First-principles data

Calculations on Cl2Fr2K2O (I4/mmm, #139) with optPBE-vdW (remark: without LO-TO splitting) yield a highest phonon wavenumber at q = 0 (without LO–TO splitting) of 266 cm-1.

Calculations on Ag3AlSr2 (Cm, #8) with PET-MAD-S 1.6 (machine-learned potential) (remark: without LO-TO splitting) yield a highest phonon wavenumber at q = 0 (without LO–TO splitting) of 235 cm-1.

With SOGGA, we obtain for Ca3N2 (P-3m1, #164) (+2.4% biaxial strain parallel to (10-10)) (remark: without LO-TO splitting) a highest phonon wavenumber at q = 0 (without LO–TO splitting) of 417 cm-1.

With PET-OMat-S+D3(BJ) (machine-learned potential), we obtain for Br2GeY2 (R-3m, #166) (remark: without LO-TO splitting) a highest phonon wavenumber at q = 0 (without LO–TO splitting) of 229 cm-1.

Calculations on Ti2Ta2Ru (I4/mmm) (on the lattice of Ti2Mo2Ru) with DFT-PBEsol (remark: without LO-TO splitting) yield a highest phonon wavenumber at q = 0 (without LO–TO splitting) of 344 cm-1.

Calculations on CGa4N2O (I-42m, #121) with DFT-PBEsol (remark: without LO-TO splitting) yield a highest phonon wavenumber at q = 0 (without LO–TO splitting) of 765 cm-1.

With DFT-PBEsol, we obtain for ordered Ba0.5Sr0.5CuSF (P4mm, #99) (+3.6% shear, axes [110] and [001]) (remark: without LO-TO splitting) a highest phonon wavenumber at q = 0 (without LO–TO splitting) of 307 cm-1.

With DFT-PBEsol, we obtain for Mg2O3Zn (I4/mmm, #139) (at p = 4 GPa) (remark: without LO-TO splitting) a highest phonon wavenumber at q = 0 (without LO–TO splitting) of 570 cm-1.